Computed values

[harmonic transition-state theory on r²SCAN+rVV10//rev-vdW-DF2] the reaction CH3CNCH(CH2)CH2* → CH2CH(CH2)N* + CH3C* on Al-terminated NiAl(100) (remark: the same calculation in rev-vdW-DF2 missed its lab check on barriers): log10(k_1/s⁻¹), forward step, T = 200 °C = 6.0, log10(k_1/s⁻¹), forward step, T = 300 °C = 7.2, log10(k_1/s⁻¹), forward step, T = 400 °C = 7.9, log10 k_b (s⁻¹ per site, unit coverages) at 300 °C = 0.2
[harmonic transition-state theory on RPBE//rev-vdW-DF2] reaction Ru(CH3)Cp(CO)2* → Ru(cyclo[CCHCHCHCH])(CH3)(CO)2* + H* on Ru(0001) precovered with 7.5 NH per nm², periodic surface cell of 1.59 square nanometres (remark: the layer has a lower arrangement that the search missed; may be too fast, as any rise to the separated fragments isn't counted; the reactant is unbound in this method, so this means little): log10(k_1/s⁻¹), forward step, T = 200 °C = 6.9, log10(k_1/s⁻¹), forward step, T = 300 °C = 7.9, log10(k_1/s⁻¹), forward step, T = 400 °C = 8.5
[ωB97M-V//ωB97X-D3(BJ)] gaseous TaCl4(NCMe), name: (acetonitrile)tetrachlorotantalum (remark: not checked against measurements): EA_ad (rearranged anion structure) = 2.67 eV
[r²SCAN ΔSCF on r²SCAN+rVV10 geometries] OCH3-terminated α-cristobalite SiO2(101) (4.9 OCH3/nm²), Br atom (bonded to C of the surface; accepting an H bond from O) of reacted HBr (split into CH3Br (with CH3 from the slab, with no bond to the surface) and H (on O)), surface concentration Γ = 0.61 nm⁻² (remark: not checked against measurements; other products may be lower): Br 3d5/2 binding energy minus that of Br bonded to H in gaseous HBr = -1.95 eV, initial-state contribution to the Br 3d5/2 core-level shift relative to Br bonded to H in gas-phase HBr = -0.50 eV, core-hole screening part of the Br 3d5/2 CLS relative to Br bonded to H in an isolated HBr molecule = -1.45 eV
[r²SCAN+rVV10//rev-vdW-DF2] reaction Ti(CH3)2Cp2* → Ti(CH3)2(Cp)* + (Cp)* on Si-terminated C54-TiSi2(111) precovered with 3.9 N(CH3)2 per nm², periodic surface cell of 1.82 square nanometres (remark: the same calculation in rev-vdW-DF2 missed its lab check on clean surfaces' barriers; the search may have missed a lower arrangement of the layer; a lower path may have been missed; only an estimate, as no saddle converged): barrier height from the adsorbed reactant to the transition state = 3.00 eV, apparent activation barrier, referenced to the gas-phase reactant = 2.39 eV
[RPBE//r²SCAN+rVV10] Si(100)-(2×1), with one H on each dimer atom, etch step (*Si)2(*SiH)Si(OCH3) + HCl(g) → (*Si)2SiCl(OCH3) + *SiH2 (HCl breaking the Si-Si dimer bond), 1.18 nm² cell (remark: not checked against measurements): initial-state adsorption energy E_ad (negative for binding) = -0.05 eV, reaction energy from separated reactants to product = -0.25 eV
[r²SCAN molecular dynamics] beta-Si3N4(0001) covered with 6.0 NH2 and 6.0 NH per square nanometre, then with 1.3 HF per square nanometre added, recoil ejection of NH3 from the surface, 0 K, 1.50 nm² cell, kick of NH3 as one unit along the outward surface normal, not covalently bound, N 0.64 Å beneath the topmost atom (remark: not checked against measurements): est. post-escape outward K.E. of NH3 (recoil energy 0.5454 eV) = 0.11 eV, est. post-escape outward K.E. of NH3 (recoil energy 0.909 eV) = 0.48 eV
[r²SCAN+rVV10 on rev-vdW-DF2 geometries] bare WC(0001), ending in W, ordered monolayer of the phosphonic acid C4H11O3P (R-PO(OH)2 → RPO3H* + ½ H2, R = butyl), molecules packed at 3.9 per nm², 2 to a cell (remark: not checked against measurements): per-molecule reaction energy ΔE_r (from the uncoated surface and gaseous reactant, ΔE_r < 0 favorable) = -3.06 eV, bare-substrate work function = 5.15 eV
[ωB97X-D3(BJ)] gaseous MnEt(CO)4⁻, doublet, rearranged, anion of: tetracarbonyl(ethyl)manganese: Hirshfeld charge on Mn = -0.09 e, Hirshfeld atomic spin population of manganese = 0.64
[HISS] V_Ga near the interface of SiO2 on the polar faces of GaN, 0.6 Å into the GaN from interface 1, the Ga face, (0001), of GaN against SiO2, at a site bonded to 3 N + 1 O, Fermi level at the VBM of GaN, against α-Ga (remark: one site in one model; includes a wider rearrangement of the stack; the carrier is trapped on other atoms nearby; a hybrid's energy for a metal is a doubtful reference; not checked against measurements): ΔE_f, charge state +2 = 1.80 eV, ΔE_f, charge state 0 = 6.43 eV
[LAK on r²SCAN geometries] amorphous GaZnO_x (Ga/Zn = 5/1), H atom (neighbours Ga at 1.69 Å (which has 3 O), Ga at 1.78 Å (4 O), Ga at 2.10 Å (3 O); nearest O at 2.46 and 2.48 Å) at an O vacancy holding one H (charge 0; as H on metal; the missing O was bonded to 3 Ga; nearest metals Ga at 1.6 Å, Ga at 1.7 Å, Ga at 2.3 Å, Ga at 3.3 Å and Ga at 3.4 Å) (remark: not checked against measurements; a learned potential made the glass; this form is never the stable one in HSE06): isotropic hyperfine constant A_iso of ¹H = 265 MHz, smallest-magnitude principal value of the ¹H hyperfine tensor = 255 MHz, principal value of A(¹H) with the second-largest magnitude = 256 MHz, largest-magnitude principal value of the ¹H hyperfine tensor = 284 MHz
[RPBE ΔSCF on r²SCAN+rVV10 geometries] bare Co(0001), surface Co atom (bonded to 9 Co, and to Cl of the adsorbate; level with the adsorbate-free surface's top heavy atom; one of 11 alike) beside reacted SnCl4 (split into Sn (on Co) and 4 × Cl (on Co)), coverage 1.19 per nm² (remark: its lab check passed, but had no case like this; its calibration, in a metal, may not carry over; other products may be lower; about the mean of a spin-split line): Co 2p3/2 binding energy (referenced to the Fermi level, calibrated to one measured line) = 778.08 eV